Calculated properties

crystal, case, theory, remark, result
InGaZnO4, "recoiling O atom, layered, Ga/Zn-ordered structure, axes b < a < c, bonded to 2 Ga and 2 Zn, 182-atom cell at 0 K, kicked about 3° off the line of one of its bonds, towards that neighbour, 3° from pointing at a bonded neighbour, 82° from the c axis, on a line that passes 0.1 Å from the Ga atom 1.9 Å ahead, one trajectory after a recoil of 35.7 eV", r2SCAN, not checked against measurements, stored energy of the relaxed damage 6.16 eV
BN, "recoiling B atom, hexagonal BN structure, bonded to 3 N, 192-atom cell at 0 K, at r2SCAN+rVV10's lattice, kicked about 3° off [10-10], 59° from pointing at a bonded neighbour, on a line that passes 0.1 Å from the N atom 2.9 Å ahead", r²SCAN molecular dynamics, not checked against measurements, stored energy E_stored of the relaxed displacement damage from a primary knock-on atom of 67.5 eV 9.34 eV; stored energy E_stored of the relaxed displacement damage from a primary knock-on atom of 74 eV 17.59 eV